Calculated properties

Rb2KVF6 (space group #2) | r²SCAN+U shifted to the HSE06 gap | direct optical absorption onset E_onset at 1 μm⁻¹: 7.59 eV | calculated optical absorption onset relative to Eg: 3.91 eV | direct optical absorption onset E_onset at 10 μm⁻¹: 7.68 eV | α_dir(589 nm): 0.00 per μm | ideal PCE at 0.5 μm absorber thickness (direct transitions only): 0.1 %
RbK2InI4 (space group #10) | r²SCAN+rVV10 shifted to the HSE06 gap | direct optical absorption onset E_onset at 1 μm⁻¹: 3.70 eV | calculated optical absorption onset relative to Eg: 0.06 eV | direct optical absorption onset E_onset at 10 μm⁻¹: 4.09 eV | α_dir(589 nm): 0.00 per μm | ideal PCE at 0.5 μm absorber thickness (direct transitions only): 0.5 %
C17H15BrN2O3 (space group P-1) | r²SCAN+rVV10 shifted to the HSE06 gap | direct optical absorption onset E_onset at 1 μm⁻¹: 4.63 eV | calculated optical absorption onset relative to Eg: 0.07 eV | direct optical absorption onset E_onset at 10 μm⁻¹: 4.72 eV | α_dir(589 nm): 0.00 per μm | ideal PCE at 0.5 μm absorber thickness (direct transitions only): 0.0 %
Rb2Na2TeS (space group #99) | r²SCAN+rVV10 shifted to the HSE06 gap | direct optical absorption onset E_onset at 1 μm⁻¹: 2.93 eV | calculated optical absorption onset relative to Eg: 0.08 eV | direct optical absorption onset E_onset at 10 μm⁻¹: 4.01 eV | α_dir(589 nm): 0.00 per μm | ideal PCE at 0.5 μm absorber thickness (direct transitions only): 5.0 %